Computed values

crystal & system & functional & remark & result \\
\hline
4H-CSi & vanadium dopant on a Si site adjacent to the H interstitial, in its lowest form at each charge & hybrid DFT (HSE06) & not checked against measurements & ΔE_form at ε_vol = -1.5% (hydrostatic), q = +2, E_F at VBM 145 meV; ΔE_form at ε_vol = +1.5% (hydrostatic), q = +2, E_F at VBM -140 meV; ΔE_form (-2% biaxial strain, (001) plane, q = +2, E_F at VBM) 551 meV; ΔE_form (+2% biaxial strain, (001) plane, q = +2, E_F at VBM) -173 meV; formation energy at -1% strain under [100] uniaxial stress relative to the unstrained crystal, charge state +2, energetically most favourable orientation, Fermi level at the valence band maximum 206 meV; formation energy at +1% strain under [100] uniaxial stress relative to the unstrained crystal, charge state +2, energetically most favourable orientation, Fermi level at the valence band maximum -4 meV \\
corundum (Al2O3) & C(O)-C(O), in its lowest form at each charge & hybrid DFT (HSE06) & the supercell may bias an open shell's anisotropy; not checked against measurements & change in defect formation energy at -1.5% volumetric strain under hydrostatic deformation, charge state 0 213 meV; change in defect formation energy at +1.5% volumetric strain under hydrostatic deformation, charge state 0 -214 meV; change in defect formation energy at -2% biaxial strain in the (001) plane for charge state 0 595 meV; change in defect formation energy at +2% biaxial strain in the (001) plane for charge state 0 -601 meV; formation energy at -1% strain under [100] uniaxial stress relative to the unstrained crystal, charge state 0, energetically most favourable orientation 62 meV; formation energy at +1% strain under [100] uniaxial stress relative to the unstrained crystal, charge state 0, energetically most favourable orientation -136 meV \\